DFT-LDA run on hexagonal hydrogen (space group P63/mmc), under 4 GPa pressure finished: lowest optical phonon frequency at Γ (imaginary shown as negative) = -253.2 cm⁻¹
r2SCAN meta-GGA run on orthorhombic Ag-Al compound AgAl (space group Cmme) finished: calculated energy band gap = 0.00 eV
optB88-vdW run on rhombohedral rubidium lutetium gallium bromide Rb2LuGaBr6 (space group R-3) finished: mean atomic volume = 36.0 Å^3/atom
MS-B86bl run on hexagonal V-Ir compound VIr3 (space group P63/mmc) (remark: doubtful) finished: average DOS within approximately ±0.2 eV of the Fermi level = 0.357 states/eV per atom
PET-OMAD-S (machine-learned potential) run on tetragonal Al2S2Te (space group I41md) finished: modulus of rigidity (Hill average) = 21.14 GPa, Young's modulus (Voigt–Reuss–Hill average) = 51.26 GPa, elastic stiffness constant C11 = 74.32 GPa, elastic stiffness constant C12 = 7.34 GPa, elastic stiffness constant C13 = 14.84 GPa, elastic stiffness constant C33 = 47.71 GPa
DFT (PBEsol) run on orthorhombic Sc-Zr-Ga compound ScZr4Ga (space group Cmmm) finished: mean atomic volume = 20.8 Å^3/atom
DFT (PBEsol) run on monoclinic cesium potassium gold antimonide CsKAuSb (space group P21/m) finished: directional harmonic mean hole mass ⟨1/mh*⟩⁻¹ = 3.271 m_0, modulus of rigidity (Hill average) = 7.72 GPa, Young's modulus (Voigt–Reuss–Hill average) = 20.20 GPa, highest zone-center phonon frequency of the computed cell = 180.2 cm⁻¹, Poisson's ratio (Voigt–Reuss–Hill average) = 0.308, longitudinal wave speed cL in a polycrystal = 2.227 km/s
r²SCAN50 run on BiS2 (space group P-1) finished: calculated Eg (direct) = 4.102 eV